Simulation summary

Task: estimate the r2SCAN, against HSE06's band edges result for the point defect Pd_i in ordered In1.5Ga0.5O3 in #206.
Answer: donor CTL below the CB minimum 0.46 eV and deepest defect transition level, from the nearer of the VBM and CBM 1.12 eV